Calculated properties

Within rev-vdW-DF2, an ordered monolayer of the carboxylic acid C13H23F3O2 (R-COOH → RCOO* + H*, R = 12,12,12-trifluorododecyl, H* on a surface anion) on bare AlN(10-10) (3.24 molecules per nm², 1 per cell) (remark: not checked against measurements) is found to have a reaction energy per molecule (from the uncoated surface and the gas, negative if favourable) of -5.49 eV and a reaction energy per area (from the uncoated surface and the gas, negative if favourable) of -17.8 eV/nm².